- FeCoP (P-62m, #189): DFT (LDA) largest single-site spin moment (m_max) 1.724 μ_B
- IrNiGeSi(1 0 0) surface (Pmn2₁, #31), 7.1 Å film: WC (remark: doubtful: it includes the strain energy of another functional's geometry) surface energy per unit area 2.0 J/m²